Calculated properties

Crystal & Space group & Theory & A({0001})/A$_{total}$ from the Wulff construction [%] \\
\hline
Y5Si3H & P63/mcm & DFT (r2SCAN) & 2 \\